Calculated properties

* reaction Co(tmeda)Cl* → CoCl* + tmeda* on Co/Si-terminated CoSi(100) precovered with 15.4 Si per nm², 1.56 nm² cell, tmeda: tetramethylethylenediamine: rev-vdW-DF2 (remark: this method missed its lab check on clean surfaces' barriers; the surface itself rearranges; an adsorbed state may be short-lived; the saddle has no imaginary mode on a rigid slab; the layer is metastable; a lower path, on which other bonds change too, may exist; DFT didn't follow the whole path; the saddle is mainly another motion than the bond's breaking) energy barrier for the surface reaction from the adsorbed initial state 1.12 eV
* reaction CO* → C* + O* on Si-terminated C49-TiSi2(021) (axes a < c < b): r²SCAN+rVV10//rev-vdW-DF2 (remark: the same calculation in rev-vdW-DF2 missed its lab check) energy barrier for the surface reaction from the adsorbed initial state 0.86 eV, transition-state level on the energy profile, with the gas-phase reactant as zero -0.28 eV
* dissociation of adsorbed CHC into adsorbed C2 and H on Ru(10-11): r²SCAN+rVV10//rev-vdW-DF2 (remark: the same calculation in rev-vdW-DF2 missed its lab check) energy barrier for the surface reaction from the adsorbed initial state 1.44 eV
* loss of one H atom from adsorbed AlH3Br to the surface, forming AlH2Br* and H*, on Al-terminated Al3Ti(110): r²SCAN+rVV10//rev-vdW-DF2 (remark: the same calculation in rev-vdW-DF2 missed its lab check) energy barrier for the surface reaction from the adsorbed initial state 0.13 eV
* CHCC(a) → CH(a) + C2(a) on the molybdenum (110) surface: rev-vdW-DF2 (remark: this method missed its lab check) energy barrier for the surface reaction from the adsorbed initial state 0.48 eV
* dissociation of adsorbed SiCl4 into adsorbed SiCl3 and Cl on W(110): optB88-vdW//rev-vdW-DF2 (remark: the same calculation in rev-vdW-DF2 missed its lab check; the saddle is mainly another motion than the bond's breaking) energy barrier for the surface reaction from the adsorbed initial state 0.11 eV, transition-state level on the energy profile, with the gas-phase reactant as zero -0.51 eV
* elementary step Rh(C2H5)(PF3)2* → Rh(C2H4)(PF3)2* + H* at the Al/Rh-terminated (110) surface of RhAl: r²SCAN+rVV10//rev-vdW-DF2 (remark: the same calculation in rev-vdW-DF2 missed its lab check) energy barrier for the surface reaction from the adsorbed initial state 0.77 eV
* the reaction SiHOC(CH3)(CHC(CH3)(O))* → acac* + SiH* on Si-terminated IrSi(011) (axes b < a < c), acac: acetylacetonate: optB88-vdW//rev-vdW-DF2 (remark: the same calculation in rev-vdW-DF2 missed its lab check; a much lower path may exist) energy barrier for the surface reaction from the adsorbed initial state 1.27 eV
* transfer of the cyclopentadienyl ring from adsorbed CpAl(CH3CH(CH2)CH3)2 to the Al/Co-terminated CoAl(110) surface to leave adsorbed Al(CH3CH(CH2)CH3)2: optB88-vdW//rev-vdW-DF2 (remark: the same calculation in rev-vdW-DF2 missed its lab check; the barrier may be too low, as DFT didn't follow the whole path) energy barrier for the surface reaction from the adsorbed initial state 0.53 eV, transition-state level on the energy profile, with the gas-phase reactant as zero -2.28 eV
* the reaction RhCl(CO)* → RhCl* + CO* on Rh(111) precovered with 7.9 O per nm², 1.01 nm² cell: rev-vdW-DF2 (remark: this method missed its lab check on clean surfaces' barriers; the layer rearranges into a higher form than its reference, and a lower one may exist; the barrier may be too high, as the path starts above the reactants' lowest state; the search may have missed a lower arrangement of the layer) energy barrier for the surface reaction from the adsorbed initial state 1.00 eV, reverse activation energy relative to the separately adsorbed products 0.73 eV
* the reaction Al(CH3CH(CH2)CH3)Cl* → Al(CH3CH(CH2)CH3)* + Cl* on Al/Sc-terminated Al3Sc(111): RPBE//rev-vdW-DF2 energy barrier for the surface reaction from the adsorbed initial state 0.19 eV
* reaction Mo((CH3)3CN)(N(CH3)2)2* → Mo(N(CH3)2)2* + (CH3)3CN* on Mo/N-terminated β-Mo2N(001): optB88-vdW//rev-vdW-DF2 (remark: the same calculation in rev-vdW-DF2 missed its lab check; the program warned about an electronic state; the barrier may be too low, as DFT didn't follow the whole path) energy barrier for the surface reaction from the adsorbed initial state 0.92 eV
* RuCl(CO)(ads) → RuCl(ads) + CO(ads) on RuAl(100) (Al termination, I precoverage 5.6 nm⁻²), surface cell area 1.07 nm²: r²SCAN+rVV10//rev-vdW-DF2 (remark: the same calculation in rev-vdW-DF2 missed its lab check on clean surfaces' barriers; the barrier may be too high, as the path starts above the reactants' lowest state; the saddle has no imaginary mode on a rigid slab; the surface itself rearranges) energy barrier for the surface reaction from the adsorbed initial state 1.88 eV, ΔEa,app (covered − clean), with gas-phase reference states 0.78 eV
* the reaction CH3NC* → CH3N* + C* on Al-terminated γ-TiAl(110): r²SCAN+rVV10//rev-vdW-DF2 (remark: the same calculation in rev-vdW-DF2 missed its lab check; the slab's lower magnetic state isn't used) energy barrier for the surface reaction from the adsorbed initial state 0.82 eV
* CH2C(CH)OH(a) → CH2COH(a) + CH(a) on the iridium (111) surface: optB88-vdW//rev-vdW-DF2 (remark: the same calculation in rev-vdW-DF2 missed its lab check) energy barrier for the surface reaction from the adsorbed initial state 0.58 eV
* C2H4(a) → 2 CH2(a) over Pt(111): optB88-vdW//rev-vdW-DF2 (remark: the same calculation in rev-vdW-DF2 missed its lab check) energy barrier for the surface reaction from the adsorbed initial state 2.08 eV, transition-state level on the energy profile, with the gas-phase reactant as zero 0.62 eV
* elementary step PH3* → PH2* + H* at the Ni/Si-terminated (111) surface of NiSi: rev-vdW-DF2 (remark: this method missed its lab check) energy barrier for the surface reaction from the adsorbed initial state 0.34 eV, transition-state level on the energy profile, with the gas-phase reactant as zero -0.48 eV
* reaction Cu(CH3N(CH3)CH2C(CH3)O)(dmap)* → Cu(dmap)* + CH3N(CH3)CH2C(CH3)O* on Al-terminated θ-CuAl2(001), dmap: 1-dimethylamino-2-propoxide: RPBE//rev-vdW-DF2 (remark: a bond is so stretched that an adsorbate may be little more than its pieces; an earlier saddle may be higher) energy barrier for the surface reaction from the adsorbed initial state 0.62 eV
* the reaction Zr(Cp)* → Zr* + (Cp)* on Si-terminated ZrSi2(021) (axes c < a < b): RPBE//rev-vdW-DF2 (remark: the saddle has no imaginary mode on a rigid slab; the surface itself rearranges; DFT didn't follow the whole path) energy barrier for the surface reaction from the adsorbed initial state 3.29 eV
* loss of one H atom from adsorbed CH3N(CH3)CH2CHNCH3 to the surface, forming CH3N(CH3)CH2CNCH3* and H*, on Si-terminated CoSi2(111): rev-vdW-DF2 (remark: this method missed its lab check) energy barrier for the surface reaction from the adsorbed initial state 0.42 eV, transition-state level on the energy profile, with the gas-phase reactant as zero -1.65 eV
* the reaction SiCl2F2* → SiClF2* + Cl* on Si-terminated tetragonal WSi2(112): rev-vdW-DF2 (remark: this method missed its lab check; the saddle is mainly another motion than the bond's breaking) energy barrier for the surface reaction from the adsorbed initial state 0.39 eV, transition-state level on the energy profile, with the gas-phase reactant as zero 0.06 eV
* the reaction CH3C(CH3)NCCH2* → CH3C(CH2)NCCH2* + H* on Si-terminated NiSi2(111): r²SCAN+rVV10//rev-vdW-DF2 (remark: the same calculation in rev-vdW-DF2 missed its lab check) energy barrier for the surface reaction from the adsorbed initial state 0.83 eV
* reaction H2* → 2 H* on Si-terminated tetragonal MoSi2(112) precovered with 14.5 O per nm², surface cell area 1.24 nm²: RPBE//rev-vdW-DF2 (remark: the surface itself rearranges; the layer has a lower arrangement that the search missed; may include a further rebuilding of the surface) energy barrier for the surface reaction from the adsorbed initial state 1.38 eV, reverse activation energy relative to the separately adsorbed products 2.34 eV
* the reaction Al(CH3)Cl2* → Al(CH3)Cl* + Cl* on Al/Ir-terminated IrAl(110): optB88-vdW//rev-vdW-DF2 (remark: the same calculation in rev-vdW-DF2 missed its lab check) energy barrier for the surface reaction from the adsorbed initial state 0.31 eV, transition-state level on the energy profile, with the gas-phase reactant as zero -1.63 eV
* reaction NbH3Cp2* → NbH3(Cp)* + (Cp)* on Si-terminated NbSi2(10-12): r²SCAN+rVV10//rev-vdW-DF2 (remark: the same calculation in rev-vdW-DF2 missed its lab check) energy barrier for the surface reaction from the adsorbed initial state 0.46 eV, transition-state level on the energy profile, with the gas-phase reactant as zero -1.19 eV
* Si2* dissociation into 2 Si* on the Al/Ni-terminated NiAl(110) surface: rev-vdW-DF2 (remark: this method missed its lab check; the saddle has no imaginary mode on a rigid slab) energy barrier for the surface reaction from the adsorbed initial state 0.28 eV
* dissociation of SiH3N(C(CH3)(NCH(CH3)2))(CH(CH3)2)* into SiH2N(C(CH3)(NCH(CH3)2))(CH(CH3)2)* and H* on Ni-terminated δ-Ni2Si(100) (b < a < c setting): optB88-vdW//rev-vdW-DF2 (remark: the same calculation in rev-vdW-DF2 missed its lab check; it probably has a faster way to split; the top lies below the separated reactants or products) energy barrier for the surface reaction from the adsorbed initial state -0.03 eV, transition-state level on the energy profile, with the gas-phase reactant as zero -2.77 eV
* dissociation step *CC(C)NH2 → *CCNH2 + *C on the (0001) facet of Co: optB88-vdW//rev-vdW-DF2 (remark: the same calculation in rev-vdW-DF2 missed its lab check) energy barrier for the surface reaction from the adsorbed initial state 1.13 eV
* reaction AlH2(iPr-amd)* → AlH2* + iPr-amd* on Cu(111), iPr-amd: N,N'-diisopropylacetamidinate: RPBE//rev-vdW-DF2 (remark: only an estimate, as no saddle converged) energy barrier for the surface reaction from the adsorbed initial state 2.95 eV, transition-state level on the energy profile, with the gas-phase reactant as zero 2.46 eV
* CH3CH* → CH2CH* + H* on the N-terminated ε-TaN(10-11) surface: r²SCAN+rVV10//rev-vdW-DF2 (remark: the same calculation in rev-vdW-DF2 missed its lab check; the barrier may be too low, as DFT didn't follow the whole path) energy barrier for the surface reaction from the adsorbed initial state 0.56 eV
* elementary step CCCCC* → CCC* + C2* on Si-terminated PtSi(011) (b < a < c setting): RPBE//rev-vdW-DF2 (remark: a much lower path may exist) energy barrier for the surface reaction from the adsorbed initial state 2.99 eV
* the reaction SiHCH3* → CH3* + SiH* on Si-terminated MnP-type RhSi(011) (axes b < a < c): RPBE//rev-vdW-DF2 energy barrier for the surface reaction from the adsorbed initial state 0.91 eV